First-principles data

With SevenNet-l3i5 (machine-learned potential), we obtain for a Ga(Au) center in AuZr2 (I4/mmm, no. 139) (1/9 substitution) a substitution energy of 0.07 eV.